r²SCAN predicts that PtSbS (Pca21) has an abs(CQ) for S of 16.6 MHz and a highest nuclear quadrupole resonance frequency of sulfur of 8.51 MHz.
r2SCAN+rVV10 predicts that Ba2Sb2Te (I4/mmm) has an abs(CQ) for Sb of 670 MHz, a highest nuclear quadrupole resonance frequency of antimony of 201 MHz, a main component Vzz of the EFG tensor at Te of 2.60 ×10²¹ V/m² and a Te-site field-gradient asymmetry parameter of 0.00.